Simulation summary

When the complex formed by nitrogen on the oxygen site and gallium on the indium site in bixbyite diindium trioxide (Ia-3, No. 206) (charge +3, spin 1, on the In site with 6 O at a mean 2.19 Å, about C1 symmetry, nucleus: N with 1 O at 1.25 Å and 1 Ga at 2.06 Å, part of the defect and with the most spin) is calculated with HSE06 hybrid DFT (remark: the ground state is unsure), the local p-channel spin population (PAW-sphere projection) is 0.767 electrons.

We ran HSE06 on r²SCAN geometries on Cl-doped Zn2SnO4 (P4122), 3.12% Cl_O, 1.5×10²¹ cm⁻³ (periodic array of neutral dopants, site beside 3 Zn and 1 Sn, at the undoped r2SCAN lattice, site symmetry 1, no spin-orbit coupling) (remark: not checked against measurements) and found that its carrier group velocity at the Fermi surface divided by that of the pristine host band, corrected for the array's zone folding is 1.01, its spectral weight retained by the unfolded band at EF is 96 %, its relative Cl weight in the band's Fermi-surface states is 2.0 % and its projection of the pristine host band onto the atom the dopant replaces, at the Fermi surface is 1.6 %.

We ran r²SCAN+rVV10 on the band of the Si-O stretch of OH bonded to Si (mixed with the motion of the slab's own bonds; bend of OH bonded to Si; 2 modes per cell) at the reacting site after the step O-H* + HfCl4 → O-HfCl3* + HCl on Si0.5Ge0.5(100) dimer row with OH on Si and H on Ge in every dimer, alternating side to side (1.2 nm² cell) (remark: one random arrangement of the alloy; the product may have lower forms) and found that its ⟨d⟩ of the stretching bonds is 1.652 angstrom, its bond-projected interatomic force constant in Cartesian coordinates is 25.0 eV/Å² and its participation of the named motion in the band is 58 %.

We ran LAK ΔSCF on r²SCAN geometries on an O atom (neighbours Ga at 1.83 Å (which has 4 O), Zn at 1.92 Å (4 O), Ga at 1.97 Å (4 O), Zn at 2.37 Å (5 O); 2.63 Å from the defect) at interstitial H (charge -1; as H on metal; nearest metals Ga at 1.6 Å, Ga at 2.7 Å, Ga at 2.9 Å, Zn at 3.2 Å and Zn at 3.4 Å) in a-InGaZnO (In:Ga:Zn = 1:2:1) (remark: not checked against measurements; a learned potential made the glass; usually not the lowest form at this charge; without the cell's charged background, about 0.2 eV higher per unit of positive charge) and found that its oxygen 1s core-level binding energy minus its mean value in the film without defects is 0.22 eV.

We ran r2SCAN meta-GGA on V_O near the interface of m-ZrO2 (001) over amorphous SiO2 (2.6 Å into the monoclinic ZrO2 from interface 2, at a site bonded to 4 Zr, Fermi level at the VBM of monoclinic ZrO2, against O2 molecules) (remark: one site in one model; not checked against measurements) and found that its defect formation energy in charge state +2 is 0.07 eV, its defect formation energy in charge state +1 is 3.11 eV and its defect formation energy in charge state 0 is 6.37 eV.

We ran HSE06 hybrid DFT on chlorine on the arsenic site in Al4Sb3As (P-43m, No. 215) (an ordered alloy) (remark: spin-orbit coupling matters here, and is left out) and found that its trap level Et − Ev (0/2+) is 0.85 eV and its trap depth Ec − Et (0/2+) is 0.58 eV.

We ran RPBE on r²SCAN geometries on a primary knock-on indium atom in GaInAs2 (CuAu-ordered zinc blende structure, bonded to 4 As, 144-atom cell at 0 K, kicked along [-0.48 -0.73 1], 14° from pointing at a bonded neighbour, on a line that passes 0.6 Å from the As atom 2.5 Å ahead, one trajectory after a recoil of 10.9 eV) (remark: not checked against measurements) and found that its excess potential energy ΔE_pot over the pristine lattice at the trajectory's highest-energy snapshot is 7.96 eV.

When the reaction CH3CH2OH* → CH3CH2O* + H* on Mo(110) precovered with 10.7 O per nm² (1.12 nm² cell) is calculated with optB88-vdW//rev-vdW-DF2 (remark: the same calculation in rev-vdW-DF2 missed its lab check on clean surfaces' barriers; the layer rearranges into a lower form than its reference; the layer has a lower arrangement that the search missed), the activation energy of the reverse reaction from the separately adsorbed products is 1.90 eV.

We ran LAK on r²SCAN geometries on a Ga atom (bonded to 4 O; 2.79 Å from the defect) at an O vacancy (charge 0; the missing O was bonded to 3 Ga; nearest metals Ga at 1.5 Å, In at 2.2 Å, Ga at 2.8 Å, Ga at 2.9 Å and Ga at 3.4 Å) in amorphous ternary oxide containing indium and gallium in a mole ratio of 1 to 2 (remark: such values missed their lab check; a learned potential made the glass) and found that its ⁷¹Ga quadrupole coupling C_Q (eQV_zz/h) is 13.2 MHz.

We ran r²SCAN+rVV10//rev-vdW-DF2 on CH3CH2OH* → CH2CH2OH* + H* on Ir(111) already carrying 7.8 × 10¹⁴ CO/cm² (1.03 nm² cell) (remark: the same calculation in rev-vdW-DF2 missed its lab check on clean surfaces' barriers; the layer rearranges into a higher form than its reference, and a lower one may exist; the barrier may be too high, as the path starts above the reactants' lowest state) and found that its forward activation barrier from the adsorbed reactant is 1.10 eV and its activation energy of the reverse reaction from the separately adsorbed products is 0.88 eV.

When the complex formed by a silicon-on-hafnium antisite and aluminum on the silicon site in hafnon (hafnium(IV) silicate) (charge 0, spin 1/2, about C1 symmetry, nucleus: Al with 4 O at 1.73 to 1.87 Å, part of the defect, 1.87 Å from the atom with the most spin) is calculated with HSE06 hybrid DFT (remark: a lower, rearranged state exists; the isotropic part lacks core polarization), the smallest-magnitude principal value of the ²⁷Al hyperfine tensor is -10.8 MHz, the ²⁷Al principal hyperfine constant Aii (middle in magnitude) is -12.9 MHz and the principal ²⁷Al hyperfine coupling of largest magnitude is -13.7 MHz.

We ran RPBE on r²SCAN geometries on B on Ti's site in amorphous TiN (mean over sites) (remark: not checked against measurements; a learned potential made the glass; some hops differ from the host atom's; only 2 sites gave a value; sites were chosen for an easy hop of the host's atom) and found that its vacancy binding energy, Eb, with a neighbouring Ti vacancy (positive if attractive) is 0.42 eV and its vacancy-hop activation energy relative to Ti self-diffusion (migration barrier difference minus binding energy) is -0.09 eV.